{"compound": "HCOOH* → HCO* + OH* on C₆H₆-precovered Mo(110) (1.7 C₆H₆/nm²)", "system": "simulation cell of 1.75 nm² in the surface plane", "method": "rev-vdW-DF2", "transition-state C–O bond length for the bond being broken [Å]": 1.84, "imaginary frequency of the transition state (magnitude, rigid slab) [cm-1]": 344, "total net Bader charge of the adsorbed species in the TS geometry [e]": -1.18, "ZPE difference between transition state and initial state [eV]": -0.06}